DFT results

beta-gallium selenide
functional: PBE+D3(BJ)
ρ: 5.007 g/cm^3
mean nearest-neighbour (NN) spacing: 2.467 angstrom
unit-cell parameter a: 3.777 angstrom
c: 15.97 angstrom
mean distance d_avg of the 3 nearest atoms from the Se site: 2.482 angstrom
expt.: density 5.03 g/cm³ (hexagonal), a = 3.755 Å (β (GaS type), β assignment uncertain)

SnC7 [Cm]
functional: PBEsol
ρ: 4.083 g/cm^3
mean nearest-neighbour (NN) spacing: 1.531 angstrom
unit-cell parameter a: 9.244 angstrom
b-axis length: 2.529 angstrom
c: 7.589 angstrom
lattice parameter β (conventional cell): 111.6 deg